DFT results

Formula & System & Method & Remark & Ground-state partial charge on O from Bader analysis [e] & Bader charge on core-ionised O, counting the hole's positive charge [e] \\
\hline
amorphous HfO$_2$ with a surface OH density of 6.7 nm⁻² & surface O atom (bonded to H and Hf, and to Sn of the adsorbate; level with the adsorbate-free surface's top heavy atom; one of 2 alike) beside intact adsorbed SnCl4, adsorbate coverage of 0.84 per nm² & r2SCAN on r2SCAN+rVV10 geometries & one small patch, and a learned potential made the glass & -1.28 & -0.87 \\
ZrO$_2$(-111) (monoclinic, hydroxylated, bridging OH at 4.5 nm⁻²) & surface O atom (bonded to H and Zr, and to Si of the adsorbate; 0.6 Å above the adsorbate-free surface's top heavy atom) beside intact adsorbed SiH4, adsorbate coverage of 0.75 per nm² & r2SCAN on r2SCAN+rVV10 geometries & a bond of the surface opens & -1.40 & -0.90 \\
amorphous SiO2 with 2.1 OSiMe3 and 2.1 OH per nm² & surface O atom (bonded to Si; accepting an H bond from O; 3.5 Å below the adsorbate-free surface's top heavy atom) beside reacted 1,3-dimethylimidazol-2-ylidene (turned into C5H9N2 (with H from the slab, with no bond to the surface)), coverage 0.69 per nm² & r2SCAN on r2SCAN+rVV10 geometries & one small patch, and a learned potential made the glass; the surface is metastable, as it has a lower form; other products may be lower & -1.54 & -0.85 \\